Simulation summary

Ba₂CuSi₂O₇ [P-42₁m, tetragonal], substitutional bismuth on the silicon site, on 1 of 8 sublattice sites by r2SCAN+D3(BJ) → substitution energy 8.04 eV
B20 CoSi [P2₁3, cubic], substitutional nickel on the silicon site, on 1 of 16 sublattice sites by DFT (r2SCAN) → substitution energy 1.51 eV
BaHf3N4 [P63/mmc], Cl substituting for N (3-fold site), 1 in 24 by PET-OMat-S (machine-learned potential) → substitution energy 1.60 eV
pyrite-type ZnO₂, substitutional cadmium on the zinc site, on 1 of 16 sublattice sites by DFT (PBEsol) → substitution energy 0.97 eV
MnCoO₄ [Imma, orthorhombic], substitutional iron on the manganese site, on 1 of 4 sublattice sites by r2SCAN+rVV10 (remark: doubtful: it includes the strain energy of another functional's geometry) → substitution energy 1.72 eV
CsNiF₃ [R3m, rhombohedral], substitutional manganese on the nickel site (site 1 of 2), on 1 of 6 sublattice sites by r2SCAN+rVV10 (remark: doubtful: it includes the strain energy of another functional's geometry) → substitution energy -1.66 eV
MgAg₂Zn [Fm-3m, cubic], substitutional gold on the magnesium site, on 1 of 8 sublattice sites by DFT (PBEsol) (remark: doubtful) → substitution energy 0.67 eV
2H-YCuO₂ [P6₃/mmc, hexagonal], substitutional hydrogen on the oxygen site, on 1 of 16 sublattice sites by r2SCAN+rVV10 (remark: doubtful: it includes the strain energy of another functional's geometry) → substitution energy 5.83 eV
In₃Ga₃B₂As₈ [Pm, monoclinic], substitutional silicon on the indium site (site 1 of 3), on 1 of 6 sublattice sites by DFT (r2SCAN) (remark: doubtful) → substitution energy 1.02 eV
Au6Sn2Bi [C2/c], Mn substituting for Bi, 1 in 4 by r2SCAN+rVV10 → substitution energy -0.52 eV
Ni₂In₃ [P-3m1, trigonal], substitutional tantalum on the nickel site, on 1 of 12 sublattice sites by DFT (PBEsol) (remark: doubtful) → substitution energy 2.28 eV
Ca₃Ni₄Cu₄ [I-42m, tetragonal], substitutional silver on the copper site, on 1 of 12 sublattice sites by PET-OMat-S (machine-learned potential) → substitution energy 0.03 eV